Calculated properties

compound & space group & case & method & remark & result \\
\hline
H adsorbed on the Al/Co-terminated CoAl(110) surface with 17.6 preadsorbed Co atoms per nm² & - & 0.91 nm² cell & RPBE//rev-vdW-DF2 & the same calculation in rev-vdW-DF2 missed its lab check on clean surfaces; may include the slab's own magnetism & formation energy (against H2(g)) -0.49 eV; change in adsorption energy from the clean surface (positive if weaker) 0.11 eV \\
thermal ALD of Mo on Mo(111) from MoCp(CO)2(NO), then O3 & - & doses: 10 Pa for 2 s then 100 Pa for 10 s, with 5 s purges & a mean-field microkinetic model on r2SCAN+rVV10//rev-vdW-DF2 (worse than guessing on published processes) & this model missed its lab check; the growth of metal is probably false, as such processes give oxides; the precursor already loosens a ligand as it lands; the model has no sink for the precursor's carbon, so any that stays limits growth; saturation is unsure, as dense layers rebuild the surface; self-limited growth & net Mo growth per cycle (400 °C) 5.7 atoms/nm² \\
BCl3 adsorbed on bare zinc-blende ZnS(110) & - & coverage 0.82 per nm², intact & r2SCAN+rVV10 & - & shortest bond from adsorbate Cl to surface Zn 2.56 Å; shortest bond from adsorbate B to surface S 1.99 Å; largest change in B-Cl bond length on adsorption 0.138 Å \\
α-cristobalite SiO$_2$(101) with a single-silanol density of 4.9 nm⁻² & - & loss peak (mostly the O-H stretch of weakly hydrogen-bonded OH bonded to Si; the lower in wavenumber of 2 such) in the infrared difference spectrum (after less before, reacting groups only, field normal to the surface, 20 cm-1 line width) of the step O-H* + HfCp(NMe2)3 → O-Hf(C5H5)(NMe2)2* + HNMe2, 1.6 nm² cell & r2SCAN+rVV10 & not checked against measurements; the product may have lower forms & infrared intensity lost (per cell, as that of one line of the same height) 36 km/mol \\
Zr(NEtMe)4 adsorbed on hydroxylated bixbyite Y2O3(111), with 3.1 bridging OH per nm² & - & coverage 0.52 per nm², intact & r2SCAN+rVV10 & - & net Bader charge on the adsorbate -0.15 e; vacuum level shift on adsorption 0.22 eV \\
uncovered, distorted (100) face of TaN in its cubic phase & - & O atom (in OS; bonded to S, and to Ta of the surface) of reacted SOCl2 (split into OS (on Ta) and 2 × Cl (on Ta)), coverage 0.65 per nm² & PBEsol ΔSCF on r2SCAN+rVV10 geometries & its lab check passed, but had no case like this; the thin slab distorts; the surface is metastable, as it has a lower form; the slab is probably too thin, so it may be 0.4 eV off; other products may be lower & core-level O 1s binding energy (from the Fermi level, calibrated to one measured line) 530.91 eV \\
CdTe & F$\bar{4}$3m & in compression along [110], other stresses relaxed & DFT-r2SCAN & not checked against measurements; approximate; only a few wavevectors were tested & true stress at the first instability (an elastic one) 5.56 GPa; engineering compressive strain at the first instability 11.3 % \\
otherwise H-covered Al$_{0.5}$Ga$_{0.5}$N(0001) & - & reaction NH2* + H* → NH3(g) (recombinative desorption) at two neighbouring top atoms (Ga-NH2 and Ga-H), H on three top atoms in four, 1.02 nm² cell & rev-vdW-DF2//r2SCAN+rVV10 & r2SCAN+rVV10 missed its lab check on barriers; one random arrangement of the alloy; the surface rearranged as it relaxed & activation barrier (from the start of the path) 1.70 eV; reverse barrier (from the adsorbed products) 0.51 eV; overall barrier (largest rise from any state to a later one, desorption included) 3.04 eV \\